Calculations on the (100) surface of alpha-CdSO4 [Pmn21] (13.2 Å film) with HSE06@PBE yield a theoretical band gap of 4.59 eV.
With r2SCAN meta-GGA, we obtain for ordered Ga₀.₅Al₀.₅As [Pmn2₁, orthorhombic] a theoretical smallest direct gap of 1.383 eV.